When Y3BiTe (space group Pnma) is calculated with r²SCAN+rVV10, the EFG tensor eigenvalue Vzz for Bi is 23.2 ×10²¹ V/m², the electric field gradient asymmetry η at the bismuth nucleus is 0.31, the size of the Bi NMR quadrupolar coupling CQ is 237 MHz, the highest pure quadrupole resonance frequency of bismuth is 39.2 MHz, the EFG tensor eigenvalue Vzz for Te is 6.58 ×10²¹ V/m² and the electric field gradient asymmetry η at the tellurium nucleus is 0.42.
We ran r²SCAN+rVV10 on triclinic CuC12N4H8Br2 (space group P-1) and found that its EFG tensor eigenvalue Vzz for Cu is -8.52 ×10²¹ V/m², its electric field gradient asymmetry η at the copper nucleus is 0.03, its size of the Cu NMR quadrupolar coupling CQ is 45.3 MHz, its highest pure quadrupole resonance frequency of copper is 22.7 MHz, its EFG tensor eigenvalue Vzz for Br is 27.7 ×10²¹ V/m² and its electric field gradient asymmetry η at the bromine nucleus is 0.10.
When monoclinic Sr8AgIn2 (space group C2/m) is calculated with r²SCAN, the EFG tensor eigenvalue Vzz for Ag is -2.23 ×10²¹ V/m², the electric field gradient asymmetry η at the silver nucleus is 0.93, the EFG tensor eigenvalue Vzz for In is -8.31 ×10²¹ V/m², the electric field gradient asymmetry η at the indium nucleus is 0.53, the size of the In NMR quadrupolar coupling CQ is 155 MHz and the highest pure quadrupole resonance frequency of indium is 25.3 MHz.
When tetragonal ScAl2Sn (space group I4/mmm) is calculated with r²SCAN, the EFG tensor eigenvalue Vzz for Sc is -1.28 ×10²¹ V/m², the electric field gradient asymmetry η at the scandium nucleus is 0.00, the size of the Sc NMR quadrupolar coupling CQ is 6.81 MHz, the highest pure quadrupole resonance frequency of scandium is 1.46 MHz, the EFG tensor eigenvalue Vzz for Al is -0.20 ×10²¹ V/m² and the electric field gradient asymmetry η at the aluminum nucleus is 0.00.
When orthorhombic BaFe2OS2 (space group Pmmn) is calculated with r²SCAN, the EFG tensor eigenvalue Vzz for O is 3.26 ×10²¹ V/m², the electric field gradient asymmetry η at the oxygen nucleus is 0.69, the size of the O NMR quadrupolar coupling CQ is 2.02 MHz, the highest pure quadrupole resonance frequency of oxygen is 0.562 MHz, the EFG tensor eigenvalue Vzz for S is -3.63 ×10²¹ V/m² and the electric field gradient asymmetry η at the sulfur nucleus is 0.65.
We ran r²SCAN+rVV10 on rhombohedral La8Ir3PTe4 (space group R-3m) and found that its EFG tensor eigenvalue Vzz for P is 0.83 ×10²¹ V/m² and its electric field gradient asymmetry η at the phosphorus nucleus is 0.00.
When orthorhombic VPd3Au2 (space group Cmmm) is calculated with r²SCAN, the EFG tensor eigenvalue Vzz for V is 2.80 ×10²¹ V/m², the electric field gradient asymmetry η at the vanadium nucleus is 0.02, the size of the V NMR quadrupolar coupling CQ is 3.52 MHz and the highest pure quadrupole resonance frequency of vanadium is 0.754 MHz.
We ran r²SCAN on Cu7Ag (space group Cmmm) and found that its EFG tensor eigenvalue Vzz for Ag is 1.13 ×10²¹ V/m² and its electric field gradient asymmetry η at the silver nucleus is 0.68.
We ran r²SCAN+rVV10 on monoclinic RbTlSnSe3 (space group C2/m) and found that its EFG tensor eigenvalue Vzz for Sn is -11.3 ×10²¹ V/m² and its electric field gradient asymmetry η at the tin nucleus is 0.74.
When Na5TiCl8 (space group Cmmm) is calculated with r²SCAN+U+rVV10, the EFG tensor eigenvalue Vzz for Ti is 8.35 ×10²¹ V/m², the electric field gradient asymmetry η at the titanium nucleus is 0.33, the size of the Ti NMR quadrupolar coupling CQ is 49.8 MHz and the highest pure quadrupole resonance frequency of titanium is 10.6 MHz.
When monoclinic Au2GaBr6 (space group C2/c) is calculated with r²SCAN+rVV10, the EFG tensor eigenvalue Vzz for Ga is -6.42 ×10²¹ V/m², the electric field gradient asymmetry η at the gallium nucleus is 0.97, the size of the Ga NMR quadrupolar coupling CQ is 26.5 MHz and the highest pure quadrupole resonance frequency of gallium is 15.2 MHz.
We ran r²SCAN+rVV10 on orthorhombic InTa2Te4 (space group Imm2) and found that its EFG tensor eigenvalue Vzz for In is -1.50 ×10²¹ V/m², its electric field gradient asymmetry η at the indium nucleus is 0.57, its size of the In NMR quadrupolar coupling CQ is 27.9 MHz, its highest pure quadrupole resonance frequency of indium is 4.53 MHz, its EFG tensor eigenvalue Vzz for Ta is -14.2 ×10²¹ V/m² and its electric field gradient asymmetry η at the tantalum nucleus is 0.04.
When YbPO4 (space group I41/amd) is calculated with r²SCAN, the EFG tensor eigenvalue Vzz for P is -0.86 ×10²¹ V/m², the electric field gradient asymmetry η at the phosphorus nucleus is 0.11, the EFG tensor eigenvalue Vzz for O is 9.07 ×10²¹ V/m², the electric field gradient asymmetry η at the oxygen nucleus is 0.18, the size of the O NMR quadrupolar coupling CQ is 5.62 MHz and the highest pure quadrupole resonance frequency of oxygen is 1.67 MHz.
When cubic Cs4Ag3CaF12 (space group Im-3m) is calculated with r²SCAN, the EFG tensor eigenvalue Vzz for Cs is 1.82 ×10²¹ V/m², the electric field gradient asymmetry η at the cesium nucleus is 0.23, the size of the Cs NMR quadrupolar coupling CQ is 0.151 MHz, the highest pure quadrupole resonance frequency of cesium is 0.032 MHz, the EFG tensor eigenvalue Vzz for Ag is -10.0 ×10²¹ V/m² and the electric field gradient asymmetry η at the silver nucleus is 0.02.
We ran r²SCAN on monoclinic FeAsP (space group P2/m) and found that its EFG tensor eigenvalue Vzz for As is -19.3 ×10²¹ V/m², its electric field gradient asymmetry η at the arsenic nucleus is 0.60, its size of the As NMR quadrupolar coupling CQ is 145 MHz, its highest pure quadrupole resonance frequency of arsenic is 77.0 MHz, its EFG tensor eigenvalue Vzz for P is -8.11 ×10²¹ V/m² and its electric field gradient asymmetry η at the phosphorus nucleus is 0.55.
When PdRhO3 (space group Cmmm) is calculated with r²SCAN, the EFG tensor eigenvalue Vzz for Rh is 12.8 ×10²¹ V/m² and the electric field gradient asymmetry η at the rhodium nucleus is 0.21.
We ran r²SCAN+U on monoclinic TlAg2CoF8 (space group P2/m) and found that its EFG tensor eigenvalue Vzz for Tl is 27.6 ×10²¹ V/m², its electric field gradient asymmetry η at the thallium nucleus is 0.60, its EFG tensor eigenvalue Vzz for Ag is 2.60 ×10²¹ V/m², its electric field gradient asymmetry η at the silver nucleus is 1, its EFG tensor eigenvalue Vzz for Co is 11.9 ×10²¹ V/m² and its electric field gradient asymmetry η at the cobalt nucleus is 0.04.
When Ti4GaAs (space group P4/mcc) is calculated with r²SCAN, the EFG tensor eigenvalue Vzz for Ti is 1.31 ×10²¹ V/m², the electric field gradient asymmetry η at the titanium nucleus is 0.03, the size of the Ti NMR quadrupolar coupling CQ is 7.84 MHz, the highest pure quadrupole resonance frequency of titanium is 1.68 MHz, the EFG tensor eigenvalue Vzz for Ga is 5.63 ×10²¹ V/m² and the electric field gradient asymmetry η at the gallium nucleus is 0.00.
We ran r²SCAN+U on tetragonal Sr4Cu2WMoO12 (space group P4/m) and found that its EFG tensor eigenvalue Vzz for Mo is -3.03 ×10²¹ V/m², its electric field gradient asymmetry η at the molybdenum nucleus is 0.14, its size of the Mo NMR quadrupolar coupling CQ is 1.61 MHz and its highest pure quadrupole resonance frequency of molybdenum is 0.482 MHz.
We ran r²SCAN on orthorhombic Ca2Ir2ZnAl (space group Ibam) and found that its EFG tensor eigenvalue Vzz for Ca is 0.56 ×10²¹ V/m², its electric field gradient asymmetry η at the calcium nucleus is 0.49, its size of the Ca NMR quadrupolar coupling CQ is 0.555 MHz, its highest pure quadrupole resonance frequency of calcium is 0.116 MHz, its EFG tensor eigenvalue Vzz for Zn is 1.02 ×10²¹ V/m² and its electric field gradient asymmetry η at the zinc nucleus is 0.37.
When Sc7CBr12 (space group R3) is calculated with r²SCAN+rVV10, the EFG tensor eigenvalue Vzz for C is -0.043 ×10²¹ V/m² and the electric field gradient asymmetry η at the carbon nucleus is 0.14.
We ran r²SCAN on cubic Y4Ru3 (space group I-43m) and found that its EFG tensor eigenvalue Vzz for Y is 5.90 ×10²¹ V/m², its electric field gradient asymmetry η at the yttrium nucleus is 0.00, its EFG tensor eigenvalue Vzz for Ru is 8.93 ×10²¹ V/m², its electric field gradient asymmetry η at the ruthenium nucleus is 0.00, its size of the Ru NMR quadrupolar coupling CQ is 99.3 MHz and its highest pure quadrupole resonance frequency of ruthenium is 29.8 MHz.
We ran r²SCAN on monoclinic MgV2Ir3Sb3 (space group Cc) and found that its EFG tensor eigenvalue Vzz for Mg is -0.34 ×10²¹ V/m², its electric field gradient asymmetry η at the magnesium nucleus is 0.32, its size of the Mg NMR quadrupolar coupling CQ is 1.65 MHz and its highest pure quadrupole resonance frequency of magnesium is 0.487 MHz.
We ran r²SCAN+U on orthorhombic YMnO3 and found that its EFG tensor eigenvalue Vzz for Y is -6.65 ×10²¹ V/m², its electric field gradient asymmetry η at the yttrium nucleus is 0.02, its EFG tensor eigenvalue Vzz for Mn is -0.98 ×10²¹ V/m², its electric field gradient asymmetry η at the manganese nucleus is 0.52, its size of the Mn NMR quadrupolar coupling CQ is 7.79 MHz and its highest pure quadrupole resonance frequency of manganese is 2.23 MHz.